Simulation summary

- amorphous SiO2 with 4.1×10¹⁴ OH/cm², reaction OH* + Si(nBu)(OH)3 → C4H11O3Si* + H2O (Si(nBu)(OH)3 = butyltrihydroxysilane), 1.45 nm² cell: rev-vdW-DF2//r²SCAN+rVV10 (remark: r2SCAN+rVV10 missed its lab check on barriers; one patch of a glass that a learned potential made; the adsorbed and transition states count from slightly different forms of the surface; the reference surface relaxed to a lower form; the slab has a lower form) activation barrier from the adsorbed state 1.31 eV
- a-HfO2 surface, F surface density 6.7 nm⁻², etch step *HfF4 + *O + HF(g) + H2O(g) → *HfF4-F + *O-H + H2O(g) (HF splitting its H-F bond over HfF4 and O, with H2O as the proton's relay), at a site where one Hf atom starts bonded to O at 1.96, O at 2.03, O at 2.03, F at 2.16, F at 2.18, F at 2.25, F at 2.43 Å, 1.19 nm² cell: RPBE//r²SCAN+rVV10 (remark: not checked against measurements; a barrierless path may exist; a higher saddle may lie on the way; one patch of a glass that a learned potential made; one site of one small amorphous model; the saddle covers only a later part of the step; the surface is metastable, as it has a lower form) activation energy from the adsorbed state -0.12 eV, saddle-point energy relative to the separated reactants -0.75 eV